HSE06 run on Ge-I, In on a lattice site neighboring Bi on a lattice site (remark: shallow levels aren't counted) finished: stable charge state for all Fermi levels in the gap = 0 e
HSE06 run on diamond cubic Si [Fd-3m], Bi on Si's site next to Sn on Si's site (remark: shallow levels aren't counted) finished: stable charge state for all Fermi levels in the gap = 1 e
HSE06 run on zinc-blende GaAs, N-on-As substitution neighboring an As-on-Ga antisite defect (remark: shallow levels aren't counted) finished: stable charge state for all Fermi levels in the gap = 0 e